Calculated properties

the elementary step Ir(CH2CHCH2)2* + O* → Ir(CH2CHCH2)(CH2CHCH)* + OH* on Ir(111) was studied in rev-vdW-DF2, where its transition-state net Bader charge of the adsorbate equals -0.67 e and its zero-point energy correction to the forward activation energy equals -0.15 eV.